First-principles data

Ag4Al3 [I4mm], +1.2% biaxial strain parallel to (001) | mBEEF (remark: doubtful) | N(E) within ~0.2 eV of EF 0.396 states/eV per atom
La3YIn4 [P4/mmm], +4.5% uniaxial strain along [100] | HSE | N(E) within ~0.2 eV of EF 0.351 states/eV per atom
Ba2AuCuAs2 [P-6m2] | HSE03 | N(E) within ~0.2 eV of EF 0.042 states/eV per atom
YPd5Se [P4/mmm] | v2-sregTM | N(E) within ~0.2 eV of EF 0.481 states/eV per atom
Ti4NiGaN2 [P-6m2], -0.5% uniaxial strain along [1-100] | DFT-LDA | N(E) within ~0.2 eV of EF 0.743 states/eV per atom
CrCo2Ge [P4/mmm], +1.6% biaxial strain parallel to (110) | AM05 | N(E) within ~0.2 eV of EF 0.592 states/eV per atom | mean magnitude of the group velocity on the Fermi surface 2.100 10⁵ m/s | degree of spin polarisation around EF 75.11 % | maximum local spin moment 2.044 Bohr magnetons
SiMnSe4 [C2/m], +0.5% biaxial strain parallel to (100) | optB86b-vdW | N(E) within ~0.2 eV of EF 0.245 states/eV per atom | degree of spin polarisation around EF -14.61 % | maximum local spin moment 2.878 Bohr magnetons
Ti6MoSb2 [P-62m] | TM | N(E) within ~0.2 eV of EF 0.931 states/eV per atom
CeAuOS [Cmme] | LDA+U+SOC | N(E) within ~0.2 eV of EF 1.915 states/eV per atom | maximum local spin moment 0.593 Bohr magnetons | maximum absolute local orbital moment 0.675 Bohr magnetons
Pd2SSe [P-4m2] | DFT-LDA | N(E) within ~0.2 eV of EF 0.325 states/eV per atom | mean magnitude of the group velocity on the Fermi surface 2.116 10⁵ m/s
PbHgSTe [I-4m2] | r2SCAN+rVV10 | N(E) within ~0.2 eV of EF 0.265 states/eV per atom
W2Mo2CrN5 [P3m1], -1.5% strain applied along the [0001] axis | GGA-PBEsol | N(E) within ~0.2 eV of EF 0.607 states/eV per atom | elastic strain energy 4.628 meV per atom | uniaxial stress (+ tensile, − compressive) -10.12 GPa
Zr3Se2Te4 [P-3m1], -1.5% biaxial strain parallel to (0001) | rVV10 | N(E) within ~0.2 eV of EF 0.315 states/eV per atom | elastic strain energy 3.280 meV per atom | mean in-plane stress (negative in compression) -1.205 GPa
ScPt2Ga [Cmcm] | HSE12s | N(E) within ~0.2 eV of EF 0.343 states/eV per atom
NiCu6 [R-3] | rMS-RPBEl | N(E) within ~0.2 eV of EF 0.381 states/eV per atom
SnCd4Se4Te [R3m], +0.8% biaxial strain parallel to (0001) | BEEF-vdW | N(E) within ~0.2 eV of EF 0.138 states/eV per atom
Ir3Si [Fm-3m] | SCAN+rVV10 | N(E) within ~0.2 eV of EF 1.191 states/eV per atom | mean magnitude of the group velocity on the Fermi surface 2.573 10⁵ m/s
strontium copper oxychloride [I4/mmm], +1% strain applied along the [110] axis | DFT-LDA | N(E) within ~0.2 eV of EF 0.132 states/eV per atom | elastic strain energy 0.889 meV per atom | uniaxial stress (+ tensile, − compressive) 1.740 GPa
tantalum(IV) sulfide [R-3m], +1.2% strain applied along the [11-20] axis | vdW-DF | N(E) within ~0.2 eV of EF 0.557 states/eV per atom
PtTlSe [C2/m] | OFR2 | N(E) within ~0.2 eV of EF 0.152 states/eV per atom
NpCuPO [P4/nmm] | r²SCAN | N(E) within ~0.2 eV of EF 0.901 states/eV per atom | degree of spin polarisation around EF 88.37 % | maximum local spin moment 2.857 Bohr magnetons
L12 ScIr3 [Pm-3m] | DFT-LDA | N(E) within ~0.2 eV of EF 0.989 states/eV per atom | mean magnitude of the group velocity on the Fermi surface 4.176 10⁵ m/s | GH 135.7 GPa | Young's modulus E in the Hill approximation 351.9 GPa | elastic constant C11 394.5 GPa | elastic constant C12 236.3 GPa
Ta3W2Mo4 [P-3m1] | GGA-PBEsol (remark: doubtful) | N(E) within ~0.2 eV of EF 0.494 states/eV per atom
Y2V2CSi2 [C2/m] | optB88-vdW | N(E) within ~0.2 eV of EF 0.739 states/eV per atom
SrLuFe2O5 [P4/mmm] | HSE | N(E) within ~0.2 eV of EF 0.017 states/eV per atom | maximum local spin moment 3.912 Bohr magnetons
barium iron tantalate [P4/mmm] | TPSS (remark: not the ground state) | N(E) within ~0.2 eV of EF 0.230 states/eV per atom | degree of spin polarisation around EF -55.23 % | maximum local spin moment 3.583 Bohr magnetons
tricopper silicide [Fm-3m], in the Fe3Si lattice | r2SCAN+rVV10 | N(E) within ~0.2 eV of EF 0.203 states/eV per atom | mean magnitude of the group velocity on the Fermi surface 11.71 10⁵ m/s
Cu2NiSn [P4/mmm], -4.5% strain applied along the [110] axis | HSE | N(E) within ~0.2 eV of EF 0.284 states/eV per atom | mean magnitude of the group velocity on the Fermi surface 10.18 10⁵ m/s | elastic strain energy 19.85 meV per atom | uniaxial stress (+ tensile, − compressive) -10.94 GPa
MnFe2Si [Fm-3m] | HSE (remark: doubtful: the run may have ended in a false, metastable or unconverged electronic or spin state) | N(E) within ~0.2 eV of EF 0.675 states/eV per atom | degree of spin polarisation around EF -54.93 % | maximum local spin moment 2.938 Bohr magnetons
Zr4CN [I-4m2] | r²SCAN | N(E) within ~0.2 eV of EF 0.439 states/eV per atom
hcp iron [P63/mmc], +1% strain applied along the [1-100] axis | r²SCAN | N(E) within ~0.2 eV of EF 1.147 states/eV per atom | mean magnitude of the group velocity on the Fermi surface 3.731 10⁵ m/s | elastic strain energy 1.660 meV per atom | uniaxial stress (+ tensile, − compressive) 5.101 GPa
Pt3Co4Ni [Pm] | SOGGA | N(E) within ~0.2 eV of EF 1.068 states/eV per atom | degree of spin polarisation around EF -65.20 % | maximum local spin moment 1.854 Bohr magnetons